Calculated properties

formula	system	functional	remark	initial-state oxygen 1s core-electron binding energy minus its mean value in the film without defects [eV]	O 1s binding energy shift in the initial-state approximation, relative to the same atom without the defect [eV]
amorphous Ga-Zn-O with Ga:Zn = 1:1	O atom (bonded to 2 Ga and 1 Zn; to 2 Ga and 2 Zn without the defect; 3.11 Å from the defect) at interstitial H (charge +1; as a hydroxyl; nearest metals Ga at 2.4 Å, Zn at 2.6 Å, Zn at 2.9 Å, Ga at 3.2 Å and Zn at 3.2 Å)	r²SCAN	not checked against measurements; a learned potential made the glass; includes a lasting rearrangement of the glass; without the cell's charged background, about 0.2 eV higher per unit of positive charge; with the core hole its sign may differ	0.05	-0.05
amorphous In-Ga-O with In:Ga = 1:2	O atom (bonded to 2 In and 1 Ga; 3.78 Å from the defect) at interstitial H (charge +1; as a hydroxyl; nearest metals Ga at 2.4 Å, In at 2.6 Å, Ga at 3.1 Å, Ga at 3.2 Å and In at 3.2 Å)	r²SCAN	not checked against measurements; a learned potential made the glass; includes a lasting rearrangement of the glass; without the cell's charged background, about 0.2 eV higher per unit of positive charge; with the core hole its sign may differ	-0.08	0.16
amorphous Ga-Zn oxide (Ga:Zn = 1:2)	O atom (bonded to 1 Ga and 3 Zn; 2.95 Å from the defect) at an O vacancy holding two H (charge +2; as one H on metal and a hydroxyl; the missing O was bonded to 1 Ga and 3 Zn; nearest metals Ga at 1.7 Å, Zn at 2.3 Å, Zn at 2.8 Å, Zn at 3.0 Å and Zn at 3.4 Å)	r²SCAN	not checked against measurements; a learned potential made the glass; without the cell's charged background, about 0.2 eV higher per unit of positive charge; with the core hole its sign may differ	0.22	-0.03
amorphous Ga-Zn-O with Ga:Zn = 5:1	O atom (bonded to 2 Ga and 2 Zn; to 2 Ga and 1 Zn without the defect; 3.91 Å from the defect) at interstitial H (charge -1; as a hydroxyl; nearest metals Zn at 2.5 Å, Ga at 2.5 Å, Zn at 2.6 Å, Ga at 2.8 Å and Ga at 3.0 Å)	r²SCAN	not checked against measurements; a learned potential made the glass; metals trap two of the electrons; without the cell's charged background, about 0.2 eV higher per unit of positive charge; with the core hole its sign may differ	0.53	0.80
amorphous multicomponent oxide with In, Ga and Zn cations in a mole ratio of 2:3:1	O atom (bonded to 2 In and 1 Ga; 3.03 Å from the defect) at an O vacancy holding one H (charge +1; as H on metal; the missing O was bonded to 1 In and 2 Ga; nearest metals Ga at 1.8 Å, In at 1.9 Å, Ga at 2.8 Å, Ga at 3.3 Å and Ga at 3.4 Å)	r²SCAN	not checked against measurements; a learned potential made the glass; without the cell's charged background, about 0.2 eV higher per unit of positive charge; with the core hole its sign may differ	0.16	0.09
amorphous In-Ga-O with In:Ga = 1:5	O atom (bonded to 1 In and 2 Ga; 3.30 Å from the defect) at interstitial H (charge +1; as a hydroxyl; nearest metals Ga at 2.4 Å, In at 2.6 Å, Ga at 2.7 Å, Ga at 2.9 Å and Ga at 3.0 Å)	r²SCAN	not checked against measurements; a learned potential made the glass; without the cell's charged background, about 0.2 eV higher per unit of positive charge; with the core hole its sign may differ	-0.02	0.01
amorphous In-Ga-O with In:Ga = 2:1	O atom (of a hydroxyl; neighbours In at 2.09 Å (which has 4 O), In at 2.35 Å (7 O), In at 2.53 Å (6 O); H at 0.974 Å; 0.97 Å from the defect) at interstitial H (charge -1; as a hydroxyl; nearest metals Ga at 2.3 Å, In at 2.4 Å, In at 2.5 Å, In at 2.7 Å and In at 2.8 Å)	r²SCAN	not checked against measurements; a learned potential made the glass; it may ionize in a larger cell; metals trap two of the electrons, and in HSE06 such forms are almost never as stable as charge +1; without the cell's charged background, about 0.2 eV higher per unit of positive charge; with the core hole its sign may differ	0.58	0.19
amorphous multicomponent oxide with In, Ga and Zn cations in a mole ratio of 1:2:1	O atom (bonded to 2 Ga and 1 Zn; 3.23 Å from the defect) at an O vacancy holding two H (charge +2; as one H on metal and a hydroxyl; the missing O was bonded to 2 Ga and 1 Zn; nearest metals Ga at 1.6 Å, Zn at 2.7 Å, Ga at 2.8 Å, Ga at 2.8 Å and Ga at 3.1 Å)	r²SCAN	not checked against measurements; a learned potential made the glass; without the cell's charged background, about 0.2 eV higher per unit of positive charge; with the core hole its sign may differ	-0.03	0.08